Simulation summary

the gas-phase electron-impact dissociative ionization e + Cr(C2H4)(CO)4 → Cr(C2H4)(CO)3⁺ + CO + 2e was studied in PBE0-D3(BJ)//ωB97X-D3(BJ) (remark: not checked against measurements; a ground state's spin is unsure), where its thermochemical threshold energy at 0 K equals 8.23 eV. Within B2GP-PLYP-D3(BJ)//ωB97X-D3(BJ), the CF3⁺ + Mn(CO)4 + 2e⁻ fragmentation channel of gas-phase Mn(CF3)(CO)4 under electron impact (remark: not checked against measurements; a ground state's spin is unsure; spin-contaminated) is found to have a thermochemical threshold energy at 0 K of 11.98 eV. the gas-phase ion-pair formation e⁻ + NbO(OH)(OiPr)2 → NbO(OiPr)2⁺ + OH⁻ + e⁻ was studied in B2GP-PLYP-D3(BJ)//ωB97X-D3(BJ) (remark: not checked against measurements), where its thermochemical threshold energy at 0 K equals 10.11 eV. the gas-phase dissociative electron attachment e⁻ + LaCl3(py) → LaCl2(py) + Cl⁻ (py: pyridine) was studied in r2SCAN-D4//ωB97X-D3(BJ) (remark: not checked against measurements), where its thermochemical threshold energy at 0 K equals 1.42 eV.